Crystal & Space group & System & Functional & Remark & Result & measured \\
\hline
ZrTaS$_2$Te$_2$ & P3m1 & - & optB88-vdW & - & density of states within about 0.4 eV of the Fermi energy 0.488 states/eV per atom & - \\
BaSrAu4 & - & (100) film, about 7 Å thick ({11-20} on the underlying hexagonal axes) & hybrid DFT (HSE06) & - & density of states within about 0.2 eV of the Fermi energy 0.233 states/eV per atom & - \\
wolframite-type GaTaO4 & P2/c & - & SevenNet-0 (machine-learned potential) & - & ΔE$_f$ -2.5 eV per atom & - \\
ordered InP$_{0.75}$As$_{0.25}$ (11-20) & P3m1 & 8.4 Å thick film & SOGGA & - & ionization potential (IP) 5.2 eV & - \\
Mg$_3$ZrAu$_2$ (1 1 0) & Pmc2$_1$ & 12.1 Å thick film & HISS & - & workfunction 4.0 eV & - \\
PtCu$_2$Al$_2$ (11-20) & P3m1 & 6.1 Å thick film & HISS+SOC & doubtful: it includes the strain energy of another functional's geometry & surface energy 1.4 J m-2 & - \\
ordered Cd$_{0.6}$Hg$_{0.4}$Se & Cm & neutral selenium self-interstitial, supercell size: 30 atoms, reference: pure elements & DFT (r2SCAN) & - & energy of formation 1.4 eV & - \\
CsBeCl$_3$ & C2/m & substitutional selenium impurity at the chlorine site (3-fold site), sublattice concentration 1/18 & hybrid DFT (HSE06) & - & energy of substitution 2.7 eV & - \\
SrLaAgSTe$_2$ (0 1 0) & Cmcm & 7.2 Å thick film & DFT (r2SCAN) & - & electron affinity χ 2.7 eV & - \\
InGa3BP5 & R3m & (11-20) surface, 7.6 Å film & rev-vdW-DF2 & doubtful: it includes the strain energy of another functional's geometry & surface energy 0.6 J m-2 & - \\
AlSbSe$_4$ & C2/m & neutral antimony monovacancy, simulation box of 36 atoms & r2SCAN+D3(BJ)-ATM & - & density of states within about 0.4 eV of the Fermi energy 0.194 states/eV per atom & - \\
SrAsP$_2$ & Cm & - & hybrid DFT (HSE06) & doubtful: it includes the strain energy of another functional's geometry & enthalpy of mixing ΔH$_{mix}$ from the C2/m end members SrP$_3$ and SrAs$_3$ 16.75 meV per atom & - \\
arsenopyrite-type rhodium diphosphide & P2$_1$/c & - & evGW0@r2SCAN & - & strong-absorption onset (α = 10 μm⁻¹) 1.822 eV; power reflection coefficient at 589 nm 44.84 %; refractive index at a wavelength of 589 nm 4.885; k (589 nm) 0.888; refractive index at a wavelength of 193 nm 1.886; k (193 nm) 2.523 & - \\
Sc$_8$P$_3$S$_4$O & R-3m & substitutional selenium impurity at the phosphorus site, sublattice concentration 1/6 & DFT (PBEsol) & - & energy of substitution 0.1 eV & - \\
HfRh$_6$Ge$_3$P & P-6m2 & substitutional arsenic impurity at the germanium site, sublattice concentration 1/9 & TM & doubtful: it includes the strain energy of another functional's geometry & energy of substitution 0.2 eV & - \\
SbSeCl & C2/m & isolated sheet, 2 layers thick & PBEsol+D3(BJ) & - & ionization potential (IP) 6.0 eV & - \\
ScAl2 & P6/mmm & (11-20) surface, 13.4 Å film & mBEEF & doubtful: it includes the strain energy of another functional's geometry & surface energy 1.3 J m-2 & - \\
Ti$_4$CuZn (1 1 0) & P4/mmm & 8.2 Å thick film & DFT (PBEsol) & - & surface energy 2.1 J m-2 & - \\
SrAu11Cu & P-1 & neutral Au vacancy (next to 10 Au), 26-atom cell & HISS & - & density of states within about 0.4 eV of the Fermi energy 0.206 states/eV per atom & - \\
LiCaAs & P4/nmm & neutral antisite calcium on the lithium sublattice, supercell size: 24 atoms, reference: pure elements & hybrid DFT (HSE06) & doubtful: it includes the strain energy of another functional's geometry & energy of formation 2.1 eV & - \\
Al5PAsSb3 & R3m & Ge substituting for Al (next to 3 P and 1 Sb), 1 in 20 & SevenNet-l3i5 (machine-learned potential) & - & energy of substitution 1.2 eV & - \\
Y$_6$As$_2$PS$_3$ & P-1 & - & DFT-LDA & - & density of states within about 0.4 eV of the Fermi energy 0.311 states/eV per atom & - \\
stannite-type copper cadmium tin selenide & - & substitutional rhodium impurity at the tin site, sublattice concentration 1/4 & hybrid DFT (HSE06) & - & calculated widest DOS gap near the Fermi level E$_F$ 0.578 eV; calculated E$_{LUMO}$ − E$_{HOMO}$ 0.000 eV & undoped Cu2CdSnSe4 (I-42m): band gap 0.9 eV \\
HgInCl & I4/mmm & Zn substituting for Hg, 10% Zn & r2SCAN+rVV10 & - & lattice parameter c 17.80 Å; mean distance between the dopant and its 12 nearest neighbours 3.403 Å; relative variation of the volume per atom -1.852 % & - \\